Simulation summary

formula & space group & method & remark & result \\
\hline
NaSeO4 & No. 2 & PBEsol+D3 & doubtful: it includes the strain energy of another functional's geometry & heat of formation -1.0 eV atom⁻¹ \\
SrIrCoSi2 & No. 119 & HSE06 hybrid DFT & - & computed band gap E_g 0.0 eV \\